DFT results

formula; system; theory; remark; result
a-SiO2 with a surface OH coverage of 4.1 per nm²; "reaction Mo(CO)6 → Mo(CO)5* + CO at a full inhibitor layer of 2,2,6,6-tetramethyl-3,5-heptanedione (enol) (bound by Hthd + OH* → C11H19O2* + H2O; 1.4 per nm²), 1.45 nm² surface unit cell, gas-phase pressure of 10 Pa"; transition-state theory on HSE06-D3(BJ)//r2SCAN+rVV10; "not checked against measurements; an unconfirmed saddle; one patch of a glass that a learned potential made; the reference layer relaxed to a lower form; the separated products may be too high; the slab has a lower form; with estimated vibrations"; "log10 of the net rate per site in s⁻¹, ignoring competing reactions (150 °C) -16.3; log10 of the net rate per site in s⁻¹, ignoring competing reactions (250 °C) -13.2; log10 of the net rate per site in s⁻¹, ignoring competing reactions (350 °C) -11.2"
non-crystalline Si3N4 with 4.3 surface NH2 and 4.3 surface NH per square nanometer; "reaction N-H* + MoO2Cl2 → N-MoO2Cl* + HCl at a full inhibitor layer of acetic acid (bound by AcOH + NH2* → C2H3O2* + NH3; 4.3 per nm²), 1.16 nm² surface unit cell, gas-phase pressure of 10 Pa"; transition-state theory on ωB97M-V//r2SCAN+rVV10; "not checked against measurements; its edge-sharing tetrahedra may be unusually reactive; one patch of a glass that a learned potential made; the slab has a lower form; with estimated vibrations"; "log10 of the net rate per site in s⁻¹, ignoring competing reactions (250 °C) -5.0; log10 of the net rate per site in s⁻¹, ignoring competing reactions (400 °C) -3.9; log10 of the net rate per site in s⁻¹, ignoring competing reactions (550 °C) -3.2"
pristine Ru(0001); "reaction [C2F3O2]* + HfCl4 → Cl* + [C2F3O2]HfCl3* at a full inhibitor layer of CF3COOH (bound by CF3COOH → C2O2F3* + ½ H2; 6.3 per nm²), less one molecule per cell,, 1.57 nm² surface unit cell, gas-phase pressure of 10 Pa"; transition-state theory on rev-vdW-DF2//r2SCAN+rVV10; "not checked against measurements; from a constrained structure, not a true saddle; the top may be a constrained point on the way into the layer; with estimated vibrations"; "log10 of the net rate per site in s⁻¹, ignoring competing reactions (150 °C) -12.9; log10 of the net rate per site in s⁻¹, ignoring competing reactions (250 °C) -10.5; log10 of the net rate per site in s⁻¹, ignoring competing reactions (350 °C) -9.3"
a-Al2O3 with a surface OH coverage of 7.2 per nm²; reaction Hf(OiPr)4 → Hf(OiPr)3* + OiPr* (Hf(OiPr)4 = tetraisopropoxohafnium), 2.22 nm² surface unit cell, gas-phase pressure of 10 Pa; transition-state theory on r2SCAN+rVV10; "this method missed its lab check on sticking probabilities; a higher saddle may lie on the way; an unconfirmed saddle; includes a surface proton's move; one patch of a glass that a learned potential made; other bonds change too; the product can fall back, so it assumes a further step that takes 1 s; the saddle may be that of another motion; the slab has a lower form; with estimated vibrations"; "log10 of the net rate per site in s⁻¹, ignoring competing reactions (150 °C) 2.2; log10 of the net rate per site in s⁻¹, ignoring competing reactions (250 °C) 1.8; log10 of the net rate per site in s⁻¹, ignoring competing reactions (350 °C) 1.5; log10 of the net rate per site in s⁻¹, ignoring competing reactions (450 °C) 1.0"
a-HfO2 with a surface OH coverage of 6.7 per nm²; "reaction PhSH → SPh* + H* (by S-H scission; PhSH = benzenethiol), 1.19 nm² surface unit cell, gas-phase pressure of 10 Pa"; transition-state theory on optB88-vdW//r2SCAN+rVV10; "r2SCAN+rVV10 missed its lab check on sticking probabilities; one patch of a glass that a learned potential made; the product can fall back, so it assumes a further step that takes 1 s; with estimated vibrations"; "log10 of the net rate per site in s⁻¹, ignoring competing reactions (150 °C) -2.3; log10 of the net rate per site in s⁻¹, ignoring competing reactions (250 °C) -4.5; log10 of the net rate per site in s⁻¹, ignoring competing reactions (350 °C) -6.0; log10 of the net rate per site in s⁻¹, ignoring competing reactions (450 °C) -7.1"
pristine W(110); "reaction [S]* + HfCl4 → Cl* + [S]HfCl3* at a full inhibitor layer of benzenethiol (bound by PhSH → C6H5* + S* + ½ H2; 2.0 per nm²), 1.48 nm² surface unit cell, gas-phase pressure of 10 Pa"; transition-state theory on rev-vdW-DF2//r2SCAN+rVV10; "not checked against measurements; the product can fall back, so it assumes a further step that takes 1 s; with estimated vibrations"; "log10 of the net rate per site in s⁻¹, ignoring competing reactions (150 °C) -2.8; log10 of the net rate per site in s⁻¹, ignoring competing reactions (250 °C) -4.9; log10 of the net rate per site in s⁻¹, ignoring competing reactions (350 °C) -6.4"
hydroxylated monoclinic ZrO2(-111), with 4.5 bridging OH per nm²; "reaction O-[C3H9Si]* + HfCl4 → O-HfCl3* + [C3H9Si]Cl at a full inhibitor layer of (dimethylamino)trimethylsilane (bound by SiMe3(NMe2) + H* → SiC3H9* + C2H7N; 3.0 per nm²), less one molecule per cell,, 1.33 nm² cell, gas at 10 Pa"; transition-state theory on optB88-vdW//r2SCAN+rVV10; "not checked against measurements; with estimated vibrations"; "log10 of the net rate per site in s⁻¹, ignoring competing reactions (150 °C) -1.7; log10 of the net rate per site in s⁻¹, ignoring competing reactions (250 °C) 1.1; log10 of the net rate per site in s⁻¹, ignoring competing reactions (350 °C) 3.0"